First-principles data

| formula | symmetry | case | functional | remark | result |
|---|---|---|---|---|---|
| zinc blende carborundum | - | silicon-site tungsten (WSi), neutral charge state, spin magnetic moment 2 μB | DFT-r2SCAN | - | isotropic on-site force constant of W 23.7 eV/Å² |
| zinc blende Ge0.5Si0.5 | F-43m, #216 | silicon-site tungsten (WSi), ordered configuration, -1 charge state, spin moment 1 μB | DFT-HSE06 | from a small supercell, whose images affect the defect strongly; the force constants are rough | smallest eigenvalue of the on-site force-constant matrix of W 17.6 eV/Å²; middle eigenvalue of the on-site force-constant matrix of W 19.8 eV/Å²; on-site force constant of W along the stiffest direction 19.8 eV/Å² |